Formula; Symmetry; Method; Result
CaMg14NiO16; Pmmm; r²SCAN+U; "m*h,a 3.6 m_0; effective mass of holes in the b direction 18 m_0"
Cr3B2; P4/mbm; r2SCAN; E_f -0.31 eV atom⁻¹
C5H6N6; P2/c; r²SCAN+rVV10; "E above hull 254 meV/atom; cohesion energy 4.73 eV atom⁻¹; calculated density 1.56 g/cm3"
LaCr2Al20; Fd-3m; r2SCAN; "second-order elastic constant C11 168 GPa; second-order elastic constant C12 51.4 GPa; second-order elastic constant C44 64.3 GPa"